With r²SCAN, we obtain for tin-doped tetragonal HfO2 (P42/nmc) with 3.12% of cation sites taken by Sn and 3.12% of O sites empty without charge compensation (stress-free, Hf31SnO62 SQS supercell, one configuration) (remark: the same calculation in r2SCAN+rVV10 missed its lab check; the tetragonal cell is distorted, and is tetragonal only on average; the cell is held, and may deform if free; linear only in small fields; functionals disagree widely) a mean static permittivity (at fixed strain) of 29.5, a lowest principal static permittivity (at fixed strain) of 18.8, a middle principal static permittivity (at fixed strain) of 33.0 and a highest principal static permittivity (at fixed strain) of 36.7.
Calculations on the reaction OH* + EtOH → OEt* + H2O (EtOH = ethanol) on O-covered TiN(111) (1 ML O in the sites the next N layer would occupy), 1/3 of the O carrying H (in-plane cell area 0.93 nm², pressure of the gas 10 Pa) with transition-state theory on optB88-vdW//r2SCAN+rVV10 (remark: not checked against measurements) yield a Arrhenius activation energy of desorption of the gaseous product (250 °C) of 0.53 eV and a log10 of the rate constant of desorption of the gaseous product in s⁻¹ (250 °C) of 10.7.
With ωB97M-V/SMD//B3LYP-D4, we obtain for the fifth transition state in the aqueous cleavage of the Si-N bond of Si(NH2)2(OH)-NHSiH3 (a cluster model of silicon nitride) by water (helped by F⁻) (3 further explicit waters, etchant at 1 mol/L, associative path; at this point: Si-N breaks) a Si-N Wiberg bond order (bond to the leaving group) of 0.21, an intrinsic atomic orbital charge on the central Si of 1.76 e and an intrinsic atomic orbital charge on the leaving N of -0.99 e.
With PBE0-D3(BJ)//ωB97X-D3(BJ), we obtain for Br-atom loss on electron ionization of gaseous BOBr (products: BO⁺ + Br + 2 e⁻) (remark: not checked against measurements) a thermochemical threshold energy at 0 K of 17.64 eV.
Calculations on TaCl5 + CH3CH(CH3)OH → Ta(CH3CH(CH3)O)Cl4 + HCl (protonolysis, gas phase) with ωB97X-D3(BJ) yield a Ta-O distance (new bond in the first product) of 1.82 Å, a Ta-O Mayer bond order (new bond in the first product) of 1.33, a Hirshfeld charge on the Ta in the first product of 0.67 e, a H-Cl distance (new bond in the second product) of 1.28 Å and a H-Cl Mayer bond order (new bond in the second product) of 0.99.
With ωB97M-V//r2SCAN+rVV10, we obtain for H2 adsorbed on amorphous Al2O3 with 7.2 OH per nm², carrying the product of O-H* + WCl5 → O-WCl4* + HCl (1.11 nm² cell) (remark: not checked against measurements; one patch of a glass that a learned potential made; the precursor's own reaction is doubtful; the slab has a lower form) a molecular adsorption energy (negative if bound) of -0.08 eV.
With a mean-field microkinetic model on r2SCAN+rVV10//rev-vdW-DF2 (worse than guessing on published processes), we obtain for thermal ALD of RuSi on Ru/Si-terminated CsCl-type RuSi(110) from Ru(acac)3, then SiH3N(CH3)2 (doses: 10 Pa for 2 s then 100 Pa for 10 s, with 5 s purges, acac: acetylacetonate) (remark: this model missed its lab check; the model has no sink for the precursor's carbon, so any that stays limits growth; saturation is unsure, as dense layers rebuild the surface; no growth of RuSi, with solid SiO2 favoured; that may be false, as this functional puts deposition too far uphill) a net Ru growth per cycle (100 °C) of 0.00 atoms/nm², a net Si growth per cycle (100 °C) of 0.00 atoms/nm², a net Ru growth per cycle (200 °C) of 0.00 atoms/nm², a net Si growth per cycle (200 °C) of 0.00 atoms/nm², a net Ru growth per cycle (300 °C) of 0.00 atoms/nm² and a net Si growth per cycle (300 °C) of 0.00 atoms/nm².
Calculations on the gas-phase reaction Sb(NEtMe)3 → SbH(NEtMe)2 + MeN=CHMe with r2SCAN-D4//PBE0-D3(BJ) (remark: not checked against measurements) yield an activation enthalpy at 298 K (one step) of 217.2 kJ/mol.
Calculations on aqueous Ge-H scission on germanium (GeH(GeH3)(OH)-H cluster) with F⁻ as the etching species (with 3 extra explicit water molecules and 1 M etchant, via an associative route) with LC-ωPBE-D3(BJ)/SMD//B3LYP-D4 (remark: this method missed its lab check; rough, as its top isn't a saddle; ωB97M-V's barriers for Ge and SiGe are far above those from measured etch rates) yield a Gibbs energy barrier at 25 °C (largest rise from the reactants or any minimum reached first) of 156.3 kJ/mol and a log10 of the Eyring rate per bond in s⁻¹ (25 °C, 1 mol/L of etchant) of -14.6.
With rev-vdW-DF2//r2SCAN+rVV10, we obtain for bis(ethylcyclopentadienyl)ruthenium adsorbed on a full inhibitor layer of acetic acid (bound by AcOH + OH* → C2H3O2* + H2O; 4.1 per nm²), less one molecule per cell, on amorphous TiO2 with 4.1 OH/nm² (cell footprint 1.46 nm²) (remark: not checked against measurements; one patch of a glass that a learned potential made) a molecular adsorption energy (negative if bound) of -1.01 eV.
Calculations on an O atom (bonded to 2 In, 1 Ga and 1 Zn; 3.34 Å from the defect) at interstitial H (charge -1; as H on metal; nearest metals In at 1.8 Å, Ga at 2.8 Å, In at 3.1 Å, In at 3.1 Å and Zn at 3.2 Å) in a-InGaZnO4 (low density, 4.75 g/cc) with r²SCAN (remark: such values missed their lab check; a learned potential made the glass; usually not the lowest form at this charge) yield a quadrupole coupling C_Q of ¹⁷O of -2.54 MHz and a field-gradient asymmetry η of 0.56.
With harmonic transition-state theory on r2SCAN+rVV10//rev-vdW-DF2, we obtain for the reaction NbCl5* + Si* → NbCl4* + SiCl* on Si-terminated NbSi2(10-12) (remark: the same calculation in rev-vdW-DF2 missed its lab check on barriers; the saddle has no imaginary mode on a rigid slab) a log10 of the forward rate constant in s⁻¹ (200 °C, per site at unit coverages) of 1.1, a log10 of the forward rate constant in s⁻¹ (300 °C, per site at unit coverages) of 3.1, a log10 of the forward rate constant in s⁻¹ (400 °C, per site at unit coverages) of 4.4 and a log10 of the backward rate constant in s⁻¹ (300 °C, per site at unit coverages) of -3.4.
Calculations on the K(In) defect in ZB indium phosphide with r2SCAN+rVV10 yield a Bader charge of the K atom (defect charge 0) of 0.76 e and a Bader charge of the K atom (defect charge -2) of 0.72 e.
Calculations on the Ag(B) defect in titanium diboride (TiB2) (space group No. 191) (element-rich limits at μi = μi(pure element) or where a vacancy formation energy reaches zero, other compounds neglected) with PBEsol on r2SCAN geometries (remark: not checked against measurements; may not be converged with the cell's size) yield a solution energy (Ti-rich, Ag from bulk Ag) of 5.59 eV and a solution energy (B-rich, Ag from bulk Ag) of 7.29 eV.
Calculations on the Os(Si) defect in osmium monosilicide (OsSi) (space group No. 221) with RPBE + dilute-defect thermodynamics (remark: not checked against measurements) yield an effective formation energy at low temperature (stoichiometric crystal) of 3.91 eV.
Calculations on monoclinic (P21/c) Hf0.5Zr0.5O2 with Sn on 6.25% of the cation sites (clamped to the polar phase's (111) plane at 0% biaxial strain, in its own lowest orientation, one quasi-random Hf15Zr15Sn2O64 cell) with PBEsol (remark: not checked against measurements; the monoclinic phase is strongly distorted) yield a shortest edge of the pseudocubic cell of 5.065 Å, a middle edge of the pseudocubic cell of 5.175 Å and a longest edge of the pseudocubic cell of 5.397 Å.
With ωB97M-V//ωB97X-D3(BJ), we obtain for CrOCl2 → CrCl2 + O (gas phase) (remark: not checked against measurements; unsure, as CCSD(T) disagrees) a bond dissociation energy at 0 K of 4.38 eV.
With LAK on r2SCAN geometries, we obtain for an In atom (bonded to 6 O; 3.80 Å from the defect) at an O vacancy (charge +2; the missing O was bonded to 1 In, 2 Ga and 1 Zn; nearest metals Ga at 2.4 Å, Zn at 2.5 Å, In at 2.5 Å, Ga at 2.8 Å and Ga at 3.6 Å) in amorphous mixed oxide of indium, gallium and zinc in the atomic proportions 1:2:1 (remark: such values missed their lab check, which had only other elements; a learned potential made the glass) a quadrupole coupling C_Q of ¹¹⁵In of -85 MHz.
Calculations on the gas-phase dissociative ionization e⁻ + Nb(NtBu)Br3 → NbBr3 + NtBu⁺ (rearranged) + 2 e⁻ with r2SCAN-D4//ωB97X-D3(BJ) (remark: not checked against measurements; the double hybrid and the other functionals disagree) yield a thermochemical threshold energy at 0 K of 11.48 eV.
With r²SCAN, we obtain for the Vac(Si) defect in diamond cubic silicon (space group No. 227) (spin magnetic moments of 1 and 0 μB in charge states +1 and 0, respectively) (remark: the spin is unsure; a lower electronic state was found; may be wrong, to judge by measurements; such energies were too low in their lab check) a vertical emission energy if radiative (electron capture at charge +1) of 0.40 eV and a vertical photoionization energy (hole release from charge +1) of 0.38 eV.
Calculations on the gas-phase ion-pair formation e⁻ + SiF3(NHMe) → SiF2(NHMe)⁺ + F⁻ + e⁻ with CCSD(T)//ωB97X-D3(BJ) (remark: not checked against measurements) yield a thermochemical threshold energy at 0 K of 10.98 eV.
With r2SCAN+rVV10, we obtain for h-BN-like bulk AlN (layers kept flat) with 8.33 cat.% Y overall and alternating Y-containing and Y-free basal planes (Al44Y4N48 supercell, cell shape and volume relaxed to zero stress) (remark: not checked against measurements) an energy relative to the wurtzite phase of 254.0 meV per formula unit.
Calculations on the reaction Si-H + HCl → Si-Cl + H2 of one molecule with one Si-H bond in hydrogenated amorphous SiC with 42 atomic percent hydrogen (simulated as Si40C44H60) (at one 1.49 Å bond picked for a low transition state and for a low product, with the attacked Si bonded to 1 H and 3 C, and the leaving H to 1 Si) with transition-state theory on r2SCAN+rVV10 (remark: not checked against measurements; the glass is a bond-switching model; no tunnelling or back reaction) yield a log10 of the prefactor in s⁻¹ (including the zero-point term, 900 °C) of 13.3.
Calculations on C(i) diffusion in C54-titanium disilicide (path: the lowest for long-range travel along one line) with RPBE (remark: not checked against measurements) yield a migration barrier of 0.85 eV.